{"formula": "wurtzite GaN", "sg": "P63mc", "case": "Os on Ga's site, charge +1, atom: N with 1 Os at 1.96 Å and 3 Ga at 1.98 to 1.99 Å, 2.0 Å from the defect", "xc": "HSE06 ΔSCF on r2SCAN geometries", "remark": "such values missed their lab check", "core-level N 1s binding-energy shift (relative to the perfect crystal) [eV]": 0.93}
{"formula": "hydroxylated MgO(111), with 13.1 bridging OH per nm²", "case": "O atom (in C5H5MgO3; bonded to C and O; one of 2 alike) of the adsorbed product of the step O-Mg(C5H5)* + O3 → O-Mg(C5H5O3)* (earlier: MgCp2 binds at O-H and loses Cp as CpH), coverage 1.09 per nm²", "xc": "r2SCAN on r2SCAN+rVV10 geometries", "remark": "the product may have lower forms", "Bader charge of O (ground state) [e]": -0.55, "range of the initial-state O 1s shifts over the like atoms (highest less lowest) [eV]": 0.08}
{"formula": "bare Cu(111) surface", "case": "O atom (bonded to C and Ge, and to Cu of the surface; O-C 1.43 Å, O-Ge 1.87 Å, O-surface Cu 2.04 Å) of intact adsorbed Ge(OMe)4, adsorbate coverage of 1.14 per nm²", "xc": "RPBE ΔSCF on r2SCAN+rVV10 geometries", "remark": "its lab check passed, but had no case like this; at best metastable, as a reacted form is lower", "core-level O 1s binding energy (from the Fermi level, calibrated to one measured line) [eV]": 531.11}
{"formula": "elementary step Al(CH3)2Cl* → Al(CH3)Cl* + CH3* on RuAl(110) with mixed Al/Ru termination", "xc": "r2SCAN+rVV10//rev-vdW-DF2", "remark": "the same calculation in rev-vdW-DF2 missed its lab check; it probably has a faster way to split; the slab's lower magnetic state isn't used", "activation barrier from the adsorbed reactant [eV]": 0.11, "energy of the transition state relative to the gas-phase reactant [eV]": -2.13}
{"formula": "ferroelectric orthorhombic HfO2", "case": "silicon dopant on a hafnium site paired with a magnesium dopant on a hafnium site (SiHf–MgHf), charge -3, C1 symmetry, local vibrational mode: the 2nd highest of 2, mainly a stretch of O-Si", "xc": "HSE06 at r2SCAN's lattice", "remark": "its lab check passed, but had no case like this; may lie within the host's longitudinal optical band", "harmonic wavenumber [cm-1]": 831}
{"formula": "diamond cubic Si", "sg": "Fd-3m", "case": "Bi on Si's site next to a vacancy of Si, charge +1, spin 1, about Cs symmetry, nucleus: Si with 3 Si at 2.34 to 2.35 Å, with the most spin, mean of 2 alike", "xc": "PBEsol on HSE06 geometries", "remark": "the ground state is unsure; not a gapped ground state in this method", "net spin on the atom (in its Voronoi cell) [electrons]": 0.303}
{"formula": "hexagonal ZrB2", "sg": "P6/mmm, #191", "case": "rhodium diffusing by the vacancy mechanism, on the Zr sublattice, in a pair with one Zr vacancy", "xc": "r2SCAN", "Bader charge of Rh (at the transition state) [e]": -0.32, "magnetic moment of Rh (at the transition state) [μB]": 0, "relaxation volume (at the transition state) [Å³]": 0.5, "shortest Rh-B distance (at the transition state) [Å]": 2.25, "shortest Rh-Zr distance (at the transition state) [Å]": 2.65}
{"formula": "cubic FeCo", "sg": "Pm-3m, #221", "case": "[111] tensile deformation with full transverse and shear relaxation", "xc": "PBEsol", "remark": "past the first instability in PBEsol", "true tensile stress (at 35% tensile strain) [GPa]": 29.8}
{"formula": "vitreous In2O3", "case": "reaction In-O + H2 → In-H + H-O of one molecule with one In-O bond, saddle point, typical In–O bond of 2.24 Å (attacked In: 6 O, leaving O: 4 In at 97°, 99°, 111° to the bond)", "xc": "r2SCAN+rVV10", "remark": "a learned potential made the glass; reducing the cations instead may be far more favourable", "Bader charge of the attacked In [e]": 1.89, "Bader charge of the leaving O [e]": -1.26, "Bader charge of the molecule's attacking H [e]": -0.18, "Bader charge of the transferred H [e]": 0.17}
{"formula": "rutile GeO2", "sg": "P42/mnm", "case": "Rh on Ge's site, charge +1, spin 1, about D2h symmetry, nucleus: O with 3 Ge at 1.88 to 1.90 Å, 3.92 Å from the atom with the most spin, mean of 8 alike", "xc": "DD-PBE0 on HSE06 geometries", "isotropic ¹⁷O hyperfine coupling a [MHz]": -0.53, "axial ¹⁷O hyperfine coupling b (A∥ = a + 2b) [MHz]": -0.66, "quadrupole coupling eQVzz/h of ¹⁷O [MHz]": 7.96, "net spin on the atom (in its Voronoi cell) [electrons]": 0.005}
{"formula": "tetragonal SiO2", "sg": "P4_12_12, #92", "case": "α-cristobalite, shear on (001) along [010], other stresses relaxed", "xc": "r2SCAN", "true shear stress (at 6.1% shear strain) [GPa]": 4.36, "true shear stress (at 6.6% shear strain) [GPa]": 4.47}
{"formula": "adsorbed CH3CHCHCH2 on Ir(100)", "xc": "r2SCAN+rVV10//rev-vdW-DF2", "remark": "the same calculation in rev-vdW-DF2 missed its lab check", "formation energy (against CH4(g) and H2(g)) [eV]": 1.84}
{"formula": "reaction HF* → F* + H* on Si-terminated IrSi(011) (axes b < a < c) precovered with 10.2 F per nm²", "case": "simulation cell of 1.57 nm² in the surface plane", "xc": "harmonic transition-state theory on RPBE//rev-vdW-DF2", "remark": "the surface itself rearranges; the layer rearranges into a lower form than its reference; an adsorbed state may be short-lived; the layer has a lower arrangement that the search missed; counts from the reactant's rearranged layer; the search may have missed a lower arrangement of the layer; may include a further rebuilding of the surface", "log10 of the forward rate constant in s⁻¹ (200 °C)": 3.3, "log10 of the forward rate constant in s⁻¹ (300 °C)": 4.8, "log10 of the forward rate constant in s⁻¹ (400 °C)": 5.9}
{"formula": "rupture of the Si–O bond of Si(OSiH3)3-OH (a molecular model of SiO2) by H2PO4⁻-assisted water attack in aqueous medium", "case": "associative attack at 1 molar etchant, with 3 more water molecules included explicitly", "xc": "ωB97M-V/C-PCM//B3LYP-D4", "remark": "this method missed its lab check", "Gibbs energy of the fourth transition state relative to the separated reactants (Si-O breaks, 25 °C) [kJ/mol]": 51.5, "Gibbs energy of the product complex relative to the separated reactants (25 °C) [kJ/mol]": 21.2}
{"formula": "amorphous indium gallium oxide with an atomic In:Ga ratio of 1:2", "case": "Ga atom (bonded to 4 O; 2.99 Å from the defect) at an O vacancy holding two H (charge +2; as one H on metal and a hydroxyl; the missing O was bonded to 2 In and 1 Ga; nearest metals Ga at 1.9 Å, In at 2.7 Å, Ga at 3.0 Å, Ga at 3.2 Å and In at 3.4 Å)", "xc": "LAK on r2SCAN geometries", "remark": "such values missed their lab check; a learned potential made the glass", "quadrupole coupling C_Q of ⁷¹Ga [MHz]": 23.6}
{"formula": "N(ads) on the Mo (100) facet", "case": "N coverage 5.0 atoms/nm² (4 per cell), most weakly bound adatom at its most stable site, the rest staying adsorbed", "xc": "rev-vdW-DF2", "height of N above the clean surface's top atoms [Å]": 0.53, "distance from N to the nearest Mo [Å]": 2.07, "distance from N to the nearest other N of the layer [Å]": 4.45, "Bader charge of N [e]": -1.39}
{"formula": "interstitial Bi in amorphous Ta50C25N25", "case": "relaxed from the largest voids, site-averaged", "xc": "PBEsol on r2SCAN geometries", "remark": "the same calculation in r2SCAN missed its lab check; a learned potential made the glass; other atoms move most in some hops; single hops understate the barrier to diffusion", "barrier of the easiest single hop [eV]": 3.58}
{"formula": "P(CH3)3* dissociating to P(CH3)2* + CH3* on Al/Cu-terminated θ-CuAl2 (101)", "xc": "harmonic transition-state theory on RPBE//rev-vdW-DF2", "log10 of the forward rate constant in s⁻¹ (200 °C)": -8.1, "log10 of the forward rate constant in s⁻¹ (300 °C)": -4.5, "log10 of the forward rate constant in s⁻¹ (400 °C)": -1.9, "log10 of the backward rate constant in s⁻¹ (300 °C, per site at unit coverages)": -5.8, "log10 of the reaction probability per collision from the gas (300 °C)": -17.5}
{"formula": "gaseous MnEt(CO)5⁺", "case": "doublet, cation of: pentacarbonyl(ethyl)manganese", "xc": "ωB97X-D3(BJ)", "zero-point energy [eV]": 2.899}
{"formula": "interstitial Mg in amorphous Pd80Si20", "case": "relaxed from the largest voids, site-averaged", "xc": "RPBE on r2SCAN geometries", "remark": "the same calculation in r2SCAN missed its lab check; a learned potential made the glass; other atoms move most in some hops; single hops understate the barrier to diffusion", "barrier of the easiest single hop [eV]": 0.81}
{"formula": "amorphous indium zinc oxide with an atomic In:Zn ratio of 1:5", "case": "In atom (bonded to 5 O; to 6 O without the defect; 2.50 Å from the defect) at an O vacancy holding one H (charge +1; as H on metal; the missing O was bonded to 2 In and 1 Zn; nearest metals Zn at 2.0 Å, In at 2.1 Å, In at 2.5 Å, Zn at 2.8 Å and Zn at 3.2 Å)", "xc": "LAK on r2SCAN geometries", "remark": "such values missed their lab check, which had only other elements; a learned potential made the glass", "quadrupole coupling C_Q of ¹¹⁵In [MHz]": 211}
{"formula": "HfO2/SiO2 on strained Si0.5Ge0.5(001) lattice-matched in plane to Si", "case": "Hf atom (bonded to 7 O at 2.07 to 2.30 Å; 4.0 Å into the amorphous HfO2 from the SiO2/HfO2 interface nearest the channel's upper face) in a stack", "xc": "PBEsol ΔSCF on HSE06 geometries", "remark": "atoms' shifts narrowly missed their lab check; one small model of the interface; the alloy is an ordered stand-in; a final state kept from drawing electrons into an empty level; the frozen core made Hf's shifts 21% too large in test molecules", "core-level Hf 4f binding-energy shift (relative to the mean line inside the amorphous HfO2) [eV]": 0.07, "initial-state part of the Hf 4f shift (relative to the mean line inside the amorphous HfO2) [eV]": 0.07, "final-state (screening) part of the Hf 4f shift (relative to the mean line inside the amorphous HfO2) [eV]": 0.00}
{"formula": "O vacancy with added H and OH near the interface of SiO2 on Si(001) (model 2)", "case": "0.8 Å from interface 1 on the Si side", "xc": "HSE06", "remark": "one site in one model; one charge is only metastable; a lower structure may be missing; its rebonding leaves an atom further out short of a bond; this method missed its lab check", "transition level above valence band of Si (0/-1) [eV]": 3.22, "transition level above valence band of Si (0/-2) [eV]": 2.28, "transition level above valence band of Si (-1/-2) [eV]": 1.34}
{"formula": "Fe6 cluster adsorbed on clean TiC(100)", "case": "prior to any reaction with the substrate", "xc": "RPBE", "remark": "the same calculation in r2SCAN+rVV10 missed its lab check; its magnetic state differs between methods", "energy of the heaped or upright form less the flat-lying form [eV]": 0.10}
{"formula": "Si(001)-2×1 surface with a single subsurface Ge atom beneath the reactive site, otherwise clean", "case": "reaction SiH3* → SiH2* + H* (decomposition of an adsorbed fragment; the group's H moves to a surface Si atom that is three or more bonds from its site) at the two atoms of one dimer (Si-SiH3 and Si-H), 2.36 nm² slab cell", "xc": "rev-vdW-DF2//r2SCAN+rVV10", "remark": "not checked against measurements; a bare dimer is flat rather than buckled in some state", "reaction energy [eV]": 0.75, "reaction energy (to the product, at the best site found) [eV]": -0.83}
{"formula": "β-ZrF4(100) bearing one additional ZrF4 unit", "case": "reaction Zr* + 4 F* + 4 iPrOH(g) → Zr(OiPr)4(g) + 4 HF(g) at the added Zr atom (originally bonded to 6 F), lateral cell area of 1.54 nm²", "xc": "ωB97M-V//r2SCAN+rVV10", "remark": "r2SCAN+rVV10 missed its lab check on which materials etch", "overall reaction energy per atom removed [eV]": 3.75}
{"formula": "Si (Fd-3m) doped with 0.781 at.% substitutional Mn (3.9×10²⁰ cm⁻³)", "case": "regularly spaced neutral dopants, constrained to the pristine r2SCAN cell", "xc": "r2SCAN", "remark": "not checked against measurements", "computed change in the band gap from the dopants' lattice strain alone [eV]": 0.002}
{"formula": "S/Al(100) (single adatom)", "xc": "RPBE", "remark": "the same calculation in r2SCAN+rVV10 missed its lab check on barriers", "hopping diffusion barrier in the easiest direction [eV]": 0.195}
{"formula": "reaction AlH2(MeCp)* → AlH(MeCp)* + H* on Al-terminated D023-ZrAl3(110)", "xc": "harmonic transition-state theory on r2SCAN+rVV10//rev-vdW-DF2", "remark": "the same calculation in rev-vdW-DF2 missed its lab check on barriers", "log10 of the forward rate constant in s⁻¹ (200 °C)": 9.0, "log10 of the forward rate constant in s⁻¹ (300 °C)": 9.8, "log10 of the forward rate constant in s⁻¹ (400 °C)": 10.4, "log10 of the backward rate constant in s⁻¹ (300 °C, per site at unit coverages)": 11.3, "log10 of the reaction probability per collision from the gas (300 °C)": 0.0}
{"formula": "aqueous acid attack by H3O⁺ on cluster-modeled WO3 (WO2(OH)-OWO2OH) with hydrolytic W-O bond rupture", "case": "with 4 extra water molecules treated explicitly, 1 mol L⁻¹ etchant, via hydrolysis", "xc": "ωB97M-V/C-PCM//B3LYP-D4", "remark": "this method missed its lab check; includes the metal's uptake of water; the metal may hold too few waters; forms with a further bridge, which can be much lower, were left out", "Gibbs energy of the reactant complex relative to the separated reactants (25 °C) [kJ/mol]": -65.0, "Gibbs energy of the product complex relative to the separated reactants (25 °C) [kJ/mol]": -42.7}
{"formula": "Si3H8* dissociation to SiH3SiH2SiH2* + H* on the (111) face of Si-terminated CoSi2 carrying 1.3 ⁱPr-amd per nm²", "case": "1.49 nm² cell, iPr-amd: N,N'-diisopropylacetamidinate", "xc": "harmonic transition-state theory on r2SCAN+rVV10//rev-vdW-DF2", "remark": "the same calculation in rev-vdW-DF2 missed its lab check on clean surfaces' barriers", "log10 of the forward rate constant in s⁻¹ (200 °C)": 8.4, "log10 of the forward rate constant in s⁻¹ (300 °C)": 9.0, "log10 of the forward rate constant in s⁻¹ (400 °C)": 9.4, "log10 of the backward rate constant in s⁻¹ (300 °C, per site at unit coverages)": -1.2, "log10 of the reaction probability per collision from the gas (300 °C, if the layer doesn't block it)": -4.5}
{"formula": "β-Ga2O3", "sg": "C2/m, #12", "case": "tin dopant on a gallium site paired with a lithium dopant on a gallium site (SnGa–LiGa), charge 0, spin 1/2, on the Ga site with 6 O at a mean 2.00 Å and the Ga site with 6 O at a mean 2.00 Å, about C1 symmetry, nucleus: Ga with 4 O at 1.81 to 1.90 Å, 1.9 Å from the atom with the most spin", "xc": "PBEsol on HSE06 geometries", "quadrupole coupling eQVzz/h of ⁶⁹Ga [MHz]": 17.2, "net spin on the atom (in its Voronoi cell) [electrons]": -0.003}